compound	symmetry	theory	min. pitch of two adjacent waveguides operating at 450 nm [nm]
α-alane	-	MPB, on r²SCAN with the gap of HSE06	778
Pb2BiMgTiNbO9	P3c1	MPB, on r²SCAN with the gap of HSE06	526